First-principles data

Within r²SCAN, LaTiPt2Cu (I-4m2) is found to have a colour CIELAB (L*) of 76, a colour CIELAB (a*) of -1, a colour CIELAB (b*) of -1 and a colour CIELAB (C*) of 1.